Calculated properties

Rb2KVF6 [Fm-3m] by HSE03 -> largest on-site spin moment 1.882 μ_B
Mg2Co2Nb2O9 [#165] by r²SCAN -> largest on-site spin moment 2.680 μ_B
La2Mn2O7 [Fd-3m] by PBEsol -> largest on-site spin moment 2.474 μ_B, Hill-averaged Poisson ratio 0.294, longitudinal wave speed c_L in a polycrystal 7.013 km s⁻¹, polycrystalline shear wave velocity 3.785 km s⁻¹, elastic Debye temperature θ_D 548.8 K
Ni4TiGeO8 [#216] by RPBE (remark: not the ground state) -> largest on-site spin moment 1.558 μ_B
Co10NiCu [P3m1], +1.6% biaxial strain in the (0001) plane, other dimensions held by PBE -> largest on-site spin moment 1.792 μ_B, mean in-plane normal stress in the tension-positive convention 7.213 GPa
InV4AlO8 [C2/m] by r²SCAN -> largest on-site spin moment 2.260 μ_B
La2FeScO6 [#148], under uniaxial strain of +3% in the [0001] direction, other dimensions fixed by WC -> largest on-site spin moment 3.987 μ_B
La4MnOS6 [#186] by HSEsol (remark: not the ground state) -> largest on-site spin moment 4.295 μ_B